First-principles data

Q: What does AM05 give for Y2Sc2BiTe3 [Cmmm] (remark: doubtful: it includes the strain energy of another functional's geometry)?
A: The Sc4BiTe3–Y4BiTe3 mixing energy (Cmmm endmembers as reference) is 22.14 meV/atom.